Computed values

Task: estimate the r2SCAN+rVV10 result for a (100) slab of Bi4InS7 in Cm.
Answer: specific surface energy 0.33 J m-2

Task: estimate the DFT-PBEsol result for a (10-12) slab of Mn5Si3-type Zr5Si3.
Answer: specific surface energy 2.00 J m-2

Task: estimate the DFT-r2SCAN result for a (101) slab of Zn2Sn2As3P in C2.
Answer: specific surface energy 0.74 J m-2

Q: What does DFT-r2SCAN give for a (112) slab of HfCoGe in Pnma?
A: The specific surface energy is 2.05 J m-2.

Task: estimate the DFT-r2SCAN result for the (112) surface of BaSr2SiO5 in I4/mcm.
Answer: specific surface energy 1.03 J m-2

Q: What does DFT-r2SCAN give for a (13-1) slab of CuGe2As3 in Cc?
A: The specific surface energy is 0.71 J m-2.

Task: estimate the DFT-r2SCAN result for a (10-11) slab of Zr5Si3B in P63/mcm.
Answer: specific surface energy 2.10 J m-2

Q: What does DFT-r2SCAN give for a (01-12) slab of Cu12VAs3S16 in R3c (remark: may be polar)?
A: The specific surface energy is 0.38 J m-2.